First-principles data

DFT-LDA predicts that a sheet of CrAsSe₄ (-3% biaxial strain in its plane) has a density of states N(E) averaged over approximately EF ± 0.2 eV of 0.535 states/eV per atom, a degree of spin polarisation around EF of 48.00 %, a maximum local spin moment of 1.973 μ_B, an elastic strain energy of 20.76 meV per atom and a mean in-plane 2D stress (positive = tensile) of -3.319 N/m.
TPSS predicts that ThAu₂Al₂ (space group P4/nmm, tetragonal) (+1.5% biaxial strain in the (110) plane) has a density of states N(E) averaged over approximately EF ± 0.2 eV of 0.410 states/eV per atom, an elastic strain energy of 5.397 meV per atom and a ⟨σ∥⟩ (tension positive) of 2.812 GPa.